gas-phase Si2H6 oxidative addition to the (acac)Cu fragment giving (acac)Cu(SiH3)2, acac: acetylacetonate / ωB97X-D3(BJ) / atomic charge of Cu in the first reactant from Hirshfeld population analysis 0.41 e / r_Si–Si (reacting bond, reactant 2) 2.33 angstrom / Mayer bond index of the reacting Si–Si bond of the second reactant 0.95 / Hirshfeld charge q(Si) at the reaction centre of the second reactant 0.2 e